DFT results

CsSrInCl6 in P312, #149 by r2SCAN+D3(BJ) -> me* 0.85 m_0
Sn2AlNbO6 in Pmm2 by r2SCAN+rVV10 (remark: doubtful) -> me* 0.96 m_0
Mg2GeO4 in I-42m, #121 by HSE06 -> me* 0.40 m_0
Sr2TeBr2 in R-3m by LDA -> me* 0.55 m_0
Na2BaSiSe4 in I-42m, #121 by PBEsol -> me* 0.43 m_0
BaSrBeAs2 in Cmc2_1, #36 by HSE06 (remark: doubtful: the gap is so narrow that the bands may be inverted) -> me* 0.58 m_0
NaCd2InBr6 in R3, #146 by r2SCAN -> me* 0.50 m_0
BiSbNb2O8 in Cm by PBEsol (remark: doubtful: two programs disagree under PBEsol) -> me* 1.22 m_0
Ag4Ge2S4TeSe in Cm by v2-sregTM -> me* 0.13 m_0
Pb2ZnO2BrCl in Cm by r2SCAN -> me* 0.44 m_0
ordered Sc0.8Ga0.2N in Immm, #71 by r2SCAN -> me* 0.32 m_0
ordered Sc0.25In0.5Al0.25N in R-3m, #166 by OFR2 (remark: doubtful) -> me* 0.19 m_0
LiICl2 in P6_3/mmc, #194 by WC -> me* 0.52 m_0
CaMg5N4 in C2, #5 by r2SCAN -> me* 0.20 m_0
ordered Mg0.25Cd0.25Zn0.5Te in P-42m, #111 by r2SCAN+D4 -> me* 0.13 m_0
RbNaZnO2 in I4mm, #107 by N12 -> me* 0.53 m_0